{"formula": "rhombohedral GeI3", "sg": "R-3", "case": "+3% (10-10) biaxial strain", "xc": "PET-OMAD-S+D3(BJ) (machine-learned potential)", "mean atomic volume [Å³/atom]": 38.6}